Computed values

| Formula | System | Functional | Remark | ΔE(triplet → singlet) excluding zero-point energy [eV] |
|---|---|---|---|---|
| gaseous SOCl⁻ | triplet, anion of: chlorooxosulfur | ωB97M-V//ωB97X-D3(BJ) | a ground state's spin is unsure | 0.00 |
| gaseous W(OMe)2 | name: dimethoxotungsten | B2GP-PLYP-D3(BJ)//ωB97X-D3(BJ) | the singlet is spin-contaminated, so the true gap is probably about twice this; a ground state's spin is unsure | 0.28 |
| gaseous GeBr⁻ | triplet, anion of: bromogermylidyne radical | B2GP-PLYP-D3(BJ)//ωB97X-D3(BJ) | the singlet is spin-contaminated, so the true gap is probably about twice this | 0.25 |
| gaseous ReBr5 | name: rhenium pentabromide | B2GP-PLYP-D3(BJ)//ωB97X-D3(BJ) | the singlet is spin-contaminated, so the true gap is probably about twice this | 0.26 |
| gaseous MoOCl(NMe2) | name: chloro(dimethylamido)oxomolybdenum | B2GP-PLYP-D3(BJ)//ωB97X-D3(BJ) | the singlet is spin-contaminated, so the true gap may differ much; a ground state's spin is unsure | 0.07 |
| gaseous IrHF⁺ | triplet, cation of: fluorohydridoiridium | r2SCAN-D4//ωB97X-D3(BJ) | the singlet is spin-contaminated, so the true gap is probably about twice this | 0.24 |
| gaseous Ti(NEt2)⁺ | triplet, rearranged, cation of: (diethylamido)titanium | B2GP-PLYP-D3(BJ)//ωB97X-D3(BJ) | the singlet is spin-contaminated, so the true gap is probably about twice this | 0.41 |
| gaseous NiCl⁻ | triplet, anion of: nickel monochloride | r2SCAN-D4//ωB97X-D3(BJ) | the singlet is spin-contaminated, so the true gap is probably about twice this; a ground state's spin is unsure | 0.28 |
| gaseous MoCl4(OiPr)⁻ | triplet, anion of: tetrachloro(isopropoxo)molybdenum | ωB97M-V//ωB97X-D3(BJ) | the singlet is spin-contaminated, so the true gap is probably about twice this | 0.34 |
| gaseous WMe5⁻ | triplet, anion of: pentamethyltungsten | B2GP-PLYP-D3(BJ)//ωB97X-D3(BJ) | the singlet is spin-contaminated, so the true gap is probably about twice this | 0.37 |
| gaseous NiI⁻ | triplet, anion of: nickel monoiodide | PBE0-D3(BJ)//ωB97X-D3(BJ) | the singlet is spin-contaminated, so the true gap is probably about twice this; a ground state's spin is unsure | 0.15 |
| gaseous PtF3⁺ | triplet, cation of: platinum trifluoride | B2GP-PLYP-D3(BJ)//ωB97X-D3(BJ) | a ground state's spin is unsure | -0.05 |
| gaseous TiH2F⁻ | triplet, anion of: fluorodihydridotitanium | PBE0-D3(BJ)//ωB97X-D3(BJ) | the singlet is spin-contaminated, so the true gap is probably about twice this | 0.25 |
| gaseous MnO2⁺ | triplet, cation of: manganese dioxide | ωB97M-V//ωB97X-D3(BJ) | the singlet is spin-contaminated, so the true gap is probably about twice this; a ground state's spin is unsure | 0.36 |
| gaseous ReCl5 | name: rhenium pentachloride | ωB97M-V//ωB97X-D3(BJ) | the singlet is spin-contaminated, so the true gap is probably about twice this | 0.31 |
| gaseous TaCl2I | name: dichloroiodotantalum | PBE0-D3(BJ)//ωB97X-D3(BJ) | the singlet is spin-contaminated, so the true gap may differ much; a ground state's spin is unsure | 0.15 |
| gaseous RuO(OH)2 | name: dihydroxooxoruthenium | PBE0-D3(BJ)//ωB97X-D3(BJ) | the singlet is spin-contaminated, so the true gap may differ much; a ground state's spin is unsure | 0.06 |
| gaseous TaH2⁻ | triplet, anion of: tantalum dihydride | ωB97M-V//ωB97X-D3(BJ) | the singlet is spin-contaminated, so the true gap is probably about twice this; a ground state's spin is unsure | 0.30 |
| gaseous Bi(NMe2) | name: (dimethylamido)bismuth | PBE0-D3(BJ)//ωB97X-D3(BJ) | the singlet is spin-contaminated, so the true gap may differ much; a ground state's spin is unsure | 0.16 |
| gaseous Ga(AsH3)⁻ | triplet, anion of: (arsine)gallium | ωB97M-V//ωB97X-D3(BJ) | the singlet is spin-contaminated, so the true gap is probably about twice this | 0.13 |
| gaseous MoO(OEt)⁻ | triplet, anion of: ethoxooxomolybdenum | B2GP-PLYP-D3(BJ)//ωB97X-D3(BJ) | the singlet is spin-contaminated, so the true gap is probably about twice this | 0.28 |
| gaseous GeH⁻ | triplet, anion of: germylidyne radical | r2SCAN-D4//ωB97X-D3(BJ) | the singlet is spin-contaminated, so the true gap is probably about twice this | 0.20 |
| gaseous ZrF⁻ | triplet, anion of: zirconium monofluoride | ωB97M-V//ωB97X-D3(BJ) | the singlet is spin-contaminated, so the true gap is probably about twice this | 0.31 |
| gaseous Zr(OiPr)⁻ | triplet, anion of: isopropoxozirconium | B2GP-PLYP-D3(BJ)//ωB97X-D3(BJ) | the singlet is spin-contaminated, so the true gap is probably about twice this; spin-contaminated | 0.22 |
| gaseous Os(OH)3⁺ | triplet, cation of: trihydroxoosmium | ωB97M-V//ωB97X-D3(BJ) | the singlet is spin-contaminated, so the true gap is probably about twice this | 0.37 |
| gaseous Ti(NH2)⁻ | triplet, anion of: amidotitanium | B2GP-PLYP-D3(BJ)//ωB97X-D3(BJ) | the singlet is spin-contaminated, so the true gap is probably about twice this | 0.47 |
| gaseous RhOCl2⁻ | triplet, anion of: dichlorooxorhodium | PBE0-D3(BJ)//ωB97X-D3(BJ) | the singlet is spin-contaminated, so the true gap is probably about twice this | 0.24 |
| gaseous CF3OO⁺ | triplet, in loosely held pieces, cation of: trifluoromethylperoxyl radical | ωB97M-V//ωB97X-D3(BJ) | the singlet is spin-contaminated, so the true gap is probably about twice this | 0.52 |
| gaseous Ir(O2CH) | name: (formato)iridium | r2SCAN-D4//ωB97X-D3(BJ) | the singlet is spin-contaminated, so the true gap may differ much; a ground state's spin is unsure | 0.05 |
| gaseous Mo(CO)2 | name: dicarbonylmolybdenum | ωB97M-V//ωB97X-D3(BJ) | the singlet is spin-contaminated, so the true gap may differ much; a ground state's spin is unsure | 0.13 |
| gaseous RhCp2⁻ | triplet, anion of: bis(cyclopentadienyl)rhodium | ωB97M-V//ωB97X-D3(BJ) | the singlet is spin-contaminated, so the true gap is probably about twice this | 0.33 |
| gaseous IrHCl⁺ | triplet, cation of: chlorohydridoiridium | ωB97M-V//ωB97X-D3(BJ) | the singlet is spin-contaminated, so the true gap is probably about twice this | 0.28 |